Computed values

Formula  System  Method  Remark  Result
Mo solute at the Σ7(321)[-111] STGB of fcc Ir  substituting on the most compressed Ir site, one solute atom per 0.83 nm²  DFT (r2SCAN)  this method missed its lab check  E_seg vs. substitutional solute in bulk Ir (E_seg < 0: segregation favored) -0.01 eV
polar orthorhombic (Pca21) ZrO₂ with V on 6.25% of the cation sites and N on 3.12% of the anion sites  stress-free, one quasi-random Zr30V2O62N2 cell, uniform polarization reversal with the polar and spacer layers swapping roles  r²SCAN+rVV10  not checked against measurements  barrier height for polarization switching 28.2 meV per formula unit; energy of the switched state relative to the initial state, with the dopant sites unchanged 17.0 meV per formula unit; Ps = ΔP/2 along the c axis 45.4 μC cm⁻²